gas-phase negative ion formation via e⁻ + AlFI → AlI⁻ + F by B2GP-PLYP-D3(BJ)//ωB97X-D3(BJ) (remark: not checked against measurements) → thermochemical threshold at 0 K 4.28 eV